First-principles data

When ScTaN (space group P6_3mc) is calculated with r2SCAN, the calculated band gap is 0.00 eV.
When Ca3ScAlSiS8 (space group Pc) is calculated with HSE06, the calculated band gap is 3.78 eV.
When Li2GeSe3 (space group Cc) is calculated with HSE06, the calculated band gap is 2.27 eV.
We ran r²SCAN+rVV10 on Hg8Cd15SnSe8S16 (space group P1) and found that its calculated band gap is 0.63 eV.
We ran r²SCAN+rVV10 on Ge15P8Te3Br (space group Pm-3n) and found that its calculated band gap is 0.00 eV.
When CuZnNiTeO6 (space group Ibca) is calculated with HSE06, the calculated band gap is 2.98 eV.
We ran HSE06 on BAs3N (space group P-3) and found that its calculated band gap is 0.00 eV.
We ran HSE06 on La2Ta2O7Cl2 (space group C2/m) and found that its calculated band gap is 4.27 eV.
When K2O (space group R-3m) is calculated with HSE06+D3, the calculated band gap is 1.81 eV.
We ran an optimally tuned hybrid with spin-orbit coupling on Al3AsP2 (space group Cmc2_1) and found that its calculated band gap is 2.81 eV.
We ran HSE06 on Na4PbMgIn2Se2S6 (space group P2/m) and found that its calculated band gap is 0.38 eV.
When SrHfN2 (space group P4/nmm) is calculated with HSE06, the calculated band gap is 2.60 eV.
When CuZn2GaTe4 (space group I-42m) is calculated with HSE06, the calculated band gap is 1.70 eV.
We ran HSE06 on MgPdAl6V8O32 (space group R3) and found that its calculated band gap is 3.16 eV.
When Cs12Ag5BiAuTa5Te22Se2 (space group C2) is calculated with r²SCAN+rVV10, the calculated band gap is 0.61 eV.
We ran HSE06+D3 on In2Te5 (space group Cc) and found that its calculated band gap is 1.42 eV.
When Be2GaPN4 (space group Pnma) is calculated with r2SCAN, the calculated band gap is 5.37 eV.
In the lab, Be0.6Zn0.4O (alloy, wurtzite, P63mc) shows a band gap of 5.01 eV. We ran HSE06 on Zn2Be3O5 (space group Cmc2_1) and found that its calculated band gap is 5.40 eV.
When MgZnGeSeBrCl3 (space group Pm) is calculated with HSE06, the calculated band gap is 2.88 eV.
We ran r2SCAN on Li7CuCl8 (space group Fm-3m) and found that its calculated band gap is 3.01 eV.
We ran HSE06 on RbCuBeTe2 (space group I-4m2) and found that its calculated band gap is 2.25 eV.
When YBi3O9 (space group P-31m) is calculated with HSE06, the calculated band gap is 1.57 eV.
When NaLa2Sb3O11 (space group Pn-3) is calculated with HSE06, the calculated band gap is 2.69 eV.
We ran r2SCAN on Cs20IrAs3S16F8 (space group Cm) and found that its calculated band gap is 1.10 eV.